DFT results

Compound & Method & Result \\
\hline
CH$_3$CH$_2$CH$_3$ adsorbate on NiAl(100), Al-terminated & rev-vdW-DF2 & adsorption-induced change in zero-point energy -0.01 eV; net Bader charge of the adsorbate -0.08 e; ΔΦ$_{ads}$ at an area of 1.0 nm² per adsorbate -0.26 eV; largest harmonic frequency of the adsorbed species 2999 cm-1 \\
HF adsorbed on the Al/Ru-terminated RuAl(110) surface & rev-vdW-DF2 & adsorption-induced change in zero-point energy 0.02 eV; net Bader charge of the adsorbate -0.10 e; ΔΦ$_{ads}$ at an area of 1.01 nm² per adsorbate 0.31 eV; largest harmonic frequency of the adsorbed species 3270 cm-1 \\
Al(CH$_3$)ClI adsorbed on Al/Cu-terminated η2-CuAl (001) (b < c < a axis convention) & rev-vdW-DF2 & adsorption-induced change in zero-point energy 0.01 eV; net Bader charge of the adsorbate -0.35 e; ΔΦ$_{ads}$ at an area of 1.23 nm² per adsorbate 0.20 eV; largest harmonic frequency of the adsorbed species 3016 cm-1 \\
CH3N(CH3)CHCH2 adsorbed on Al-terminated Ni2Al3(10-11) & rev-vdW-DF2 & adsorption-induced change in zero-point energy 0.03 eV; net Bader charge of the adsorbate -1.50 e; ΔΦ$_{ads}$ at an area of 1.21 nm² per adsorbate -0.49 eV; largest harmonic frequency of the adsorbed species 3018 cm-1 \\
cyclo[CH2CH2CH2CH2CH2] adsorbed on Al-terminated D023-ZrAl3(110) & rev-vdW-DF2 & adsorption-induced change in zero-point energy -0.01 eV; net Bader charge of the adsorbate -0.09 e; ΔΦ$_{ads}$ at an area of 1.47 nm² per adsorbate -0.12 eV; largest harmonic frequency of the adsorbed species 2992 cm-1 \\